DFT results

compound  symmetry  case  functional  remark  isotropic HFCC of ²⁹Si [MHz]  ²⁹Si dipolar hyperfine coupling T (A∥ = a_iso + 2T) [MHz]
3C-carborundum  F-43m  P(Si)-V(C), 3C polytype, charge +2, spin 1/2, about C3v symmetry, nucleus: Si with 3 C at 1.84 to 1.86 Å, 3.27 Å from the atom with the most spin, mean of 3 alike  DD-PBE0 on HSE06 geometries  the isotropic part lacks core polarization  -36.8  -7.82
diamond cubic elemental silicon  -  Zn(Si)-Co(i), charge -1, spin 1, about C3v symmetry, nucleus: Si with 4 Si at 2.35 to 2.36 Å, 4.53 Å from the atom with the most spin, mean of 3 alike  DD-PBE0 on HSE06 geometries  the isotropic part lacks core polarization  -4.31  -0.50